At the PBEsol on HSE06 geometries level, silicon-site calcium in 4H-SiC [#186] (4H polytype, charge -1, spin 1/2, on the quasi-cubic site of Si, about Cs symmetry, nucleus: Si with 4 C at 1.86 to 1.90 Å, 1.86 Å from the atom with the most spin, mean of 3 alike) shows a Voronoi spin population of the atom of 0.007 electrons.

At the DD-PBE0 on HSE06 geometries level, an aluminum–tantalum defect pair (Al_Hf–Ta_Hf) in ferroelectric orthorhombic HfO2 (charge -1, spin 1/2, about C1 symmetry, nucleus: Hf with 7 O at 2.02 to 2.28 Å, 3.42 Å from the atom with the most spin) (remark: the electron may be partly the host's own) shows a Voronoi spin population of the atom of 0.007 electrons.